Computed values

Crystal & Symmetry & System & Method & Remark & Result \\
\hline
amorphous In-Ga-Zn-O (In:Ga:Zn = 4:1:1) & - & O atom (bonded to 3 In; 3.90 Å from the defect) at an O vacancy holding one H (charge -1; as H on metal; the missing O was bonded to 4 In; nearest metals In at 1.8 Å, In at 2.1 Å, In at 2.5 Å, In at 2.5 Å and Ga at 3.4 Å) & HSE06 on r²SCAN geometries & such values missed their lab check; a learned potential made the glass; it may ionize in a larger cell; metals trap two of the electrons, and in HSE06 such forms are almost never as stable as charge +1 & electric quadrupole coupling constant C_Q of the O-17 nucleus 4.96 MHz \\
rock salt Al0.75Sc0.25N with Ca on 4.17% of the cation sites and Si on 4.17% of the cation sites & - & stress-free, one quasi-random Al32Sc12Si2Ca2N48 cell & HSE06 on r²SCAN+rVV10 geometries & this method missed its lab check & computed VBM–CBM gap (counting any defect levels) 2.58 eV \\
amorphous gallium zinc oxide with an atomic Ga:Zn ratio of 1:2 & - & O atom (bonded to 1 Ga and 2 Zn; 2.76 Å from the defect) at interstitial H (charge -1; as H on metal; nearest metals Ga at 1.5 Å, Ga at 2.6 Å, Zn at 2.9 Å, Zn at 3.0 Å and Ga at 3.1 Å) & LAK on r²SCAN geometries & such values missed their lab check; a learned potential made the glass; usually not the lowest form at this charge; includes a lasting rearrangement of the glass & electric quadrupole coupling constant C_Q of the O-17 nucleus 5.40 MHz \\
bixbyite In$_{2}$O$_{3}$ & Ia$\bar{3}$ & ruthenium substituting for indium (Ru$_\text{In}$), charge +1, spin 1, on the In site with 6 O at a mean 2.18 Å, about Ci symmetry, nucleus: In with 6 O at 2.12 to 2.22 Å, 3.83 Å from the atom with the most spin, mean of 2 alike & DD-PBE0 on HSE06 geometries & the isotropic part lacks core polarization & A$_{iso}$(¹¹⁵In) 3.93 MHz; anisotropic ¹¹⁵In hyperfine interaction constant b (A∥ = a + 2b) 0.41 MHz \\